{"formula": "N on Si's site with added H near the interface of SiO2 on Si0.75Ge0.25(001) strained to Si", "case": "8.1 Å into the Si0.75Ge0.25 from interface 1", "xc": "HSE06", "remark": "one site in one model; the passivant doesn't stay bonded at the defect", "M_tot (spin) for charge state 0 [μ_B]": 0.00}
{"formula": "isolated Y atom dissolved in sp²-bonded a-BN", "case": "q = +3, midgap Fermi level, mean over the most stable site in each supercell", "xc": "r2SCAN", "remark": "not checked against measurements; the glass is a bond-switching model; the glass settled further in some cells", "solution energy with respect to elemental bulk Y [eV]": -0.44, "solution energy relative to an isolated Y atom [eV]": -4.55}
{"formula": "near-interface H-decorated O_C defect in the polar-face SiO2/4H-SiC stack", "case": "4.2 Å inside 4H-SiC from interface 1, SiO2/4H-SiC on the (0001) Si face", "xc": "r2SCAN", "remark": "one site in one model; one charge is only metastable; the same calculation in HSE06 missed its lab check", "E_t − E_v (+3/+1), 4H-SiC [eV]": -0.19, "E_t − E_v (+2/+1), 4H-SiC [eV]": -1.32}
{"formula": "amorphous In-Zn-O with In:Zn = 1:5", "case": "In atom (bonded to 4 O; 3.25 Å from the defect) at an O vacancy with one H 4.0 Å away (charge -1; as H on metal; the missing O was bonded to 4 Zn; the metals nearest to the vacant site are In at 1.9 Å, Zn at 2.0 Å, Zn at 2.0 Å, Zn at 2.0 Å and In at 3.2 Å)", "xc": "HSE06 on r2SCAN geometries", "remark": "such values missed their lab check, which had only other elements; a learned potential made the glass; it may ionize in a larger cell; metals trap two of the electrons, and in HSE06 such forms are almost never as stable as charge +1", "nuclear quadrupole interaction constant C_Q(¹¹⁵In) [MHz]": 174}
{"formula": "AlH(CH3)2* → Al(CH3)2* + H* step on Al-terminated Al3Ta(110) at a CH3O precoverage of 8.6 nm⁻²", "case": "A = 1.4 nm²", "xc": "harmonic transition-state theory on RPBE//rev-vdW-DF2", "remark": "the surface itself rearranges; the layer rearranges into a higher form than its reference, and a lower one may exist; an adsorbed state may be short-lived; the layer has a lower arrangement that the search missed; the barrier may be too low, as DFT didn't follow the whole path; the reactant is unbound in this method, so this means little", "log₁₀ of the forward rate constant k_f (s⁻¹) at 200 °C": 4.9, "log₁₀ of the forward rate constant k_f (s⁻¹) at 300 °C": 6.2, "log₁₀ of the forward rate constant k_f (s⁻¹) at 400 °C": 7.1}
{"formula": "gaseous Sn(OMe)", "case": "name: methoxotin", "xc": "binary-encounter-Bethe (BEB) theory on G0W0 levels//ωB97X-D3(BJ)", "remark": "not checked against measurements", "⟨σ_ion v⟩ for Maxwellian electrons at kT_e = 2 eV [m³/s]": 1.1e-15, "⟨σ_ion v⟩ for Maxwellian electrons at kT_e = 3 eV [m³/s]": 5.2e-15, "⟨σ_ion v⟩ for Maxwellian electrons at kT_e = 5 eV [m³/s]": 2.2e-14, "⟨σ_ion v⟩ for Maxwellian electrons at kT_e = 10 eV [m³/s]": 8.6e-14}
{"formula": "amorphous SiO2 with a surface OH density of 4.1 nm⁻²", "case": "etch step (*O)SiF3 + CHF3(g) → *OCHF2 + SiF4(g) (CHF3 breaking the last Si-O back bond; once the site has reacted with 2 HF), four-coordinate Si site, Si-F = 1.56/1.57/1.57 Å and Si-O = 1.60 Å in the initial state, 1.60 Å bond dissociates, 1.45 nm² periodic cell", "xc": "r2SCAN+rVV10", "remark": "one patch of a glass that a learned potential made; one site of one small amorphous model; the saddle may be that of another motion; the surface is metastable, as it has a lower form", "ΔZPE‡ (relative to the adsorbed state) [eV]": -0.06, "ZPE correction to E_TS (referenced to the separated reactants) [eV]": -0.03}
{"formula": "a shorted capacitor of polar (Pca21) HfO2 (001) between Ti-ended TiN(111) electrodes", "case": "8 cation planes thick, rock-salt TiN strained to fit the film, abrupt single-domain model, polarization counted from cubic fluorite, with 1/2 O removed for each outermost cation at its top interface, polarized away from the top interface, planes counted from the interface that the polarization points away from", "xc": "r2SCAN+rVV10", "remark": "not checked against measurements", "LDOS at E_F (cation plane 1) [per eV per cation]": 0.41, "LDOS at E_F (cation plane 2) [per eV per cation]": 0.014, "LDOS at E_F (cation plane 3) [per eV per cation]": 0.0016, "LDOS at E_F (cation plane 4) [per eV per cation]": 0.00014, "LDOS at E_F (cation plane 5) [per eV per cation]": 0.00012, "LDOS at E_F (cation plane 6) [per eV per cation]": 0.0015}